According to r2SCAN on HSE06 geometries, a B-for-Si substitution complexed with a F interstitial defect in low quartz (silicon dioxide) (charge -1, spin 1/2, about C1 symmetry, nucleus: Si with 5 O at 1.64 to 1.84 Å, 1.84 Å from the atom with the most spin) (remark: the isotropic part lacks core polarization) has a Fermi-contact hyperfine coupling a for silicon-29 of 48.2 MHz and an A_dip(²⁹Si) (A∥ = A_iso + 2A_dip) of -1.90 MHz.
At the RPBE level, an adsorbed manganese cluster of 4 atoms on the clean Ti-terminated TiN(111) surface (most stable cluster geometry obtained, surface reaction not included) (remark: the same calculation in r2SCAN+rVV10 missed its lab check; the program warned about an electronic state; the slab's magnetism may be an artefact) shows an island binding energy per atom with respect to well-separated adatoms (> 0 if bound) of 0.24 eV and an energy cost of splitting off one atom as an isolated adatom of 0.23 eV.
According to r2SCAN+rVV10 + SOC, an adatom of P on free-standing monolayer h-BN (remark: such values missed their lab check) has a donor level (0/+) above E_v of 0.31 eV, a CTL (+1/0) w.r.t. vacuum of -5.73 eV, an acceptor level (−/0) above E_v of 3.52 eV and a CTL (0/-1) w.r.t. vacuum of -2.52 eV.
At the PBE0-D3(BJ)/SMD//B3LYP-D4 with 12 explicit outer waters level, the aqueous equilibrium [In(SO4)(H2O)5]⁺ ⇌ [In(SO4)(OH)(H2O)4] + H⁺ (ligand, in any protonation state: sulfate) (remark: the same calculation in ωB97M-V/SMD missed its lab check; the method's mean absolute error on like measurements is 2.2 log units) shows a −log K_a at 25 °C of 4.4.
At the HSE06-D3(BJ)//r2SCAN+rVV10 level, the reaction HfCl4 → HfCl3* + Cl* at a full inhibitor layer of iodoethane (bound by EtI → C2H5* + I*; 1.7 per nm²), less one molecule per cell, on a-HfO₂ with a surface OH coverage of 6.7 per nm² (in-plane cell area 1.19 nm²) (remark: not checked against measurements; one patch of a glass that a learned potential made) shows a transition-state energy relative to the separated reactants of -1.45 eV, an activation barrier from the adsorbed state of 1.27 eV, an inhibitor-induced shift in transition-state energy (inhibited minus uninhibited surface, each at its best site) of 0.92 eV and a reaction energy from the separated reactants to the adsorbed products of -1.57 eV.
According to r2SCAN ΔSCF on r2SCAN+rVV10 geometries, an O atom (bonded to C and Al, and to Ti of the surface) of intact adsorbed AlMe2(OiPr) on pristine C54 TiSi₂(001) (surface concentration Γ = 0.64 nm⁻²) (remark: its lab check passed, but had no case like this; the thin slab distorts; the surface is metastable, as it has a lower form; a bond of the surface opens) has an O 1s core-level binding energy (CLBE, Fermi-level reference, aligned to one measured peak) of 531.86 eV.
At the HSE06 on r2SCAN+rVV10 geometries level, Sc/Cl co-substituted TiO₂ (α-PbO₂ type, 8 f.u., 1 Sc replacing Ti and 1 Cl replacing O) (space group P1, fully optimized lattice, most stable atomic arrangement found) (remark: not checked against measurements; the α-PbO2-type cell's phonons weren't tested) shows a theoretical energy band gap of 4.17 eV.
According to r2SCAN + SOC, Sr3In4Pb [Cmcm] (r2SCAN structure, axes a < b < c) has a specific Sharvin conductance, (001) plane of 0.0607 ×10¹⁵ S/m², a specific Sharvin conductance, (100) plane of 0.118 ×10¹⁵ S/m², a specific Sharvin conductance, (010) plane of 0.0880 ×10¹⁵ S/m², a specific Sharvin conductance, (110) plane of 0.115 ×10¹⁵ S/m², a specific Sharvin conductance, (101) plane of 0.115 ×10¹⁵ S/m² and a specific Sharvin conductance, (011) plane of 0.0813 ×10¹⁵ S/m².